1. Ag-Cu-Al compound AgCuAl2 in I-4m2, using the AgCuZn2 cell parameters: DFT-PBEsol ab-plane ρ × λ 7.741 10⁻¹⁶ Ω m², ρ0λ along c 9.543 10⁻¹⁶ Ω m²